Li4Mn3Fe3Te2O16 (space group #8), 57Fe Mössbauer spectrum
functional: r2SCAN
average isomer shift relative to α-Fe: 0.65 mm/s

TiFe3Si2 (space group P-3m1), 57Fe Mössbauer spectrum
functional: r2SCAN
average isomer shift relative to α-Fe: 0.14 mm/s

Fe2AsP3 (space group Pm), 57Fe Mössbauer spectrum
functional: r2SCAN
average isomer shift relative to α-Fe: 0.09 mm/s

β-FeP4 (space group C2/c), 57Fe Mössbauer spectrum
functional: r2SCAN
average isomer shift relative to α-Fe: 0.07 mm/s